Simulation summary

According to r2SCAN+rVV10, the reaction O-H* + In(EtCp) → O-In* + EtCpH (first ligand exchange) on bixbyite In₂O₃(111) with a bridging hydroxyl coverage of 3.4 OH/nm² (1.78 nm² surface cell) (remark: a bond of the adsorbed molecule has already changed) has a zero-point correction to E_ads before reaction of -0.01 eV.